Calculated properties

Compound	Symmetry	Functional	Remark	Formation energy per atom [eV/atom]	experimental value
tetragonal Sr₄PbSe₅	#139	GGA-PBEsol	-	-1.76	-
MgMnPd6	I4mm	r²SCAN+rVV10	doubtful: it includes the strain energy of another functional's geometry	-0.42	-
trigonal Hf₂TaS₅Te	#156	HSE06 hybrid DFT	doubtful: it includes the strain energy of another functional's geometry	-1.34	-
orthorhombic In₂BiS₄	#74	PET-MAD-S 1.6 (machine-learned potential)	doubtful: it relaxed to a cell whose proportions differ from the given one's by over 8%	-0.56	-
rhombohedral Ca₂Ni₃As	#166	MS2	doubtful: it includes the strain energy of another functional's geometry	-0.31	-
orthorhombic Zr₈Pt₄Zn₃Hg	#71	GGA-PBEsol	-	-0.58	-
hexagonal YbAu₃B₂	#191	MS2	doubtful: it includes the strain energy of another functional's geometry	0.13	-
trigonal FrKNaSb	#164	HSE06 hybrid DFT	-	-0.46	-
cubic Na₂CaGe	#225	SCAN	doubtful: it includes the strain energy of another functional's geometry	-0.11	-
monoclinic BaV₂O₅	#12	r2SCAN meta-GGA	-	-2.90	-
hexagonal Ti₆CoGa₂	#189	HSE06 hybrid DFT	-	-0.32	-
tetragonal BaMg₂Ge₂	#139	PET-OMat-S (machine-learned potential)	-	-0.48	-
tetragonal Hf₄Pt₄TlInSb₂	#82	PET-OMat-S+D3(BJ) (machine-learned potential)	-	-0.82	-
orthorhombic Hf₄IrZn₃	#47	HSE06 hybrid DFT	-	-0.40	-
orthorhombic Nb₃PbC	#63	PET-MAD-S 1.6 (machine-learned potential)	-	-0.30	-
infinite-layer YNiO₂	#123	HSE06 hybrid DFT	doubtful	-2.40	-
MgRh2CoC	P4/mmm	RPA@PBEsol	doubtful: it includes the strain energy of another functional's geometry	-0.17	-
orthorhombic GaAl₃P₂Sb₂	#38	HSE06 hybrid DFT	doubtful: it includes the strain energy of another functional's geometry	-0.40	-
trigonal CaSn₂Te₃	#164	BEEF-vdW	-	-0.73	-
monoclinic Nb₃Hf₂Ta₃C₈	#10	vdW-DF2	doubtful: it includes the strain energy of another functional's geometry	-0.64	-
rhombohedral ZnGeS₃	#148	GGA-PBEsol	doubtful: it relaxed to a cell whose proportions differ from the given one's by over 8%	-0.38	-
rhombohedral Au₄In₂Sn	#166	r2SCAN meta-GGA	doubtful: it includes the strain energy of another functional's geometry	-0.12	-
K3AlF6	R-3	PET-MAD-S 1.6+D3(BJ) (machine-learned potential)	-	-3.49	K3AlF6 (tetragonal, I41/a): formation enthalpy -3326.3 kJ/mol (298 K)
tetragonal silver aluminum sulfide (AgAlS₂)	#84	r²SCAN+D3(BJ)	-	-0.82	-